Calculated properties

body-centered cubic radium(110), film 17.9 angstroms in thickness; DFT-PBEsol; work function 2.41 eV
VRhSn2Te6, 2D sheet; optB88-vdW; work function 5.05 eV
tetragonal Cu2STe [#99], 2D sheet, 3 ML; DFT (LDA) (remark: doubtful); work function 4.97 eV
monoclinic AlIn6(100) [#12], film 17.5 angstroms in thickness; DFT-PBE; work function 3.87 eV